Li3Ag5 [#123], 6 GPa | HSE06 | calculated band gap: 0.00 eV
C4H12Cl2PtS2 [P21/c], at 1 GPa | ωB97X | calculated band gap: 9.17 eV